Computed values

- Ti$_2$PoO$_6$ (010) in Pnma, #62: DFT (r2SCAN) ionization potential 6.69 eV
- CsSrI$_3$ (130) in Cmcm, #63: DFT (r2SCAN) ionization potential 5.82 eV